Calculated properties

According to r2SCAN molecular dynamics, one impact of a neutral 25 eV Ar atom on α-cristobalite SiO$_{2}$(101) with 2.4 –O–Si(CH₃)₃ and 2.4 OH per nm² (incident along the normal, on a line that passes 1.79 Å from H 0.4 Å above the top and 1.19 Å from H 0.1 Å below the top, slab at 0 K, depths below the host's highest atom, negative above it) (remark: one trajectory, not a mean) has a distance from the projectile to the nearest atom at 1.2 fs of 3.00 Å, a distance from the projectile to the nearest atom at 7.1 fs of 2.64 Å, a distance from the projectile to the nearest atom at 13 fs of 2.23 Å, a distance from the projectile to the nearest atom at 19 fs of 1.87 Å, a distance from the projectile to the nearest atom at 25.1 fs of 1.86 Å and a distance from the projectile to the nearest atom at 31.5 fs of 2.11 Å.

According to r2SCAN molecular dynamics, one impact of a neutral 25 eV Kr atom on Cl-passivated 2×1 Si(100) surface with each dimer atom capped by a single Cl (normal incidence, aimed 0.1 Å from the highest Si atom, on a line passing 0.75 Å from an Cl 1.9 Å above the top and 0.10 Å from an Si at the top, slab at 0 K, depths below the host's highest atom, negative above it) (remark: one trajectory, not a mean) has a distance from the projectile to the nearest atom at 56.4 fs of 2.77 Å, a distance from the projectile to the nearest atom at 73.4 fs of 2.63 Å, a distance from the projectile to the nearest atom at 122.7 fs of 2.64 Å, a distance from the projectile to the nearest atom at 248.4 fs of 3.31 Å, a distance from the projectile to the nearest atom at 371.4 fs of 3.31 Å and a distance from the projectile to the nearest atom at 449.4 fs of 3.98 Å.

At the r2SCAN molecular dynamics level, one impact of a neutral 50 eV Ar atom on clean W(110) surface (55° off normal, 0 K slab, initial line of flight 1.28 and 1.59 Å from two W atoms of the top layer, depth z positive into the slab from the outermost host atom) (remark: one trajectory, not a mean) shows a distance from the projectile to the nearest atom at 0.8 fs of 4.31 Å, a distance from the projectile to the nearest atom at 5 fs of 3.87 Å, a distance from the projectile to the nearest atom at 9.2 fs of 3.50 Å, a distance from the projectile to the nearest atom at 13.4 fs of 3.21 Å, a distance from the projectile to the nearest atom at 17.6 fs of 3.04 Å and a distance from the projectile to the nearest atom at 21.8 fs of 2.73 Å.

According to r2SCAN molecular dynamics, one impact of a neutral 25 eV He atom on fluorinated monoclinic HfO2(-111), with 18.3 F per nm² (incident along the normal, aimed at a point 0.1 Å from the highest Hf atom, on a line that passes 0.54 Å from F 1.8 Å above the top and 0.10 Å from Hf at the top, slab at 0 K, depths below the host's highest atom, negative above it) (remark: one trajectory, not a mean) has a distance from the projectile to the nearest atom at 11.7 fs of 2.04 Å, a distance from the projectile to the nearest atom at 13.9 fs of 1.98 Å, a distance from the projectile to the nearest atom at 22.7 fs of 1.77 Å, a distance from the projectile to the nearest atom at 31.9 fs of 1.50 Å, a distance from the projectile to the nearest atom at 38.7 fs of 2.19 Å and a distance from the projectile to the nearest atom at 47.6 fs of 3.04 Å.

At the r2SCAN molecular dynamics level, one impact of a neutral 50 eV Ar atom on Cl-exchanged β-Si$_{3}$N$_{4}$(0001) (6.0 NH$_{2}$ and 6.0 NH per nm², 6.0 NH$_{2}$→Cl exchanges per nm²) (normally incident, aimed 0.08 Å from H at height 0.7 Å and 0.49 Å from N at depth 0.1 Å, substrate temperature 0 K, depths relative to the highest substrate atom, negative above it) (remark: one trajectory, not a mean) shows a distance from the projectile to the nearest atom at 27.2 fs of 1.61 Å, a distance from the projectile to the nearest atom at 27.7 fs of 1.62 Å, a distance from the projectile to the nearest atom at 59.5 fs of 2.09 Å, a distance from the projectile to the nearest atom at 132.9 fs of 2.28 Å, a distance from the projectile to the nearest atom at 194.6 fs of 2.47 Å and a distance from the projectile to the nearest atom at 236 fs of 3.88 Å.

At the r2SCAN molecular dynamics level, one impact of a neutral 35 eV Ar atom on (100)-oriented Si$_{0.5}$Ge$_{0.5}$ (2×1 surface reconstruction, termination of 1 Cl/dimer atom) (θ$_{i}$ = 0°, aim point 0.1 Å off the centre of the largest gap between the top atoms, impact parameters 1.85 Å to Ge (1.2 Å below the top) and 0.23 Å to Ge (2.5 Å below the top), T = 0 K, depth zero at the host's topmost atom and positive inward) (remark: one trajectory, not a mean) shows a distance from the projectile to the nearest atom at 1 fs of 3.72 Å, a distance from the projectile to the nearest atom at 6 fs of 3.29 Å, a distance from the projectile to the nearest atom at 11 fs of 2.94 Å, a distance from the projectile to the nearest atom at 16 fs of 2.71 Å, a distance from the projectile to the nearest atom at 21.1 fs of 2.64 Å and a distance from the projectile to the nearest atom at 26.2 fs of 2.74 Å.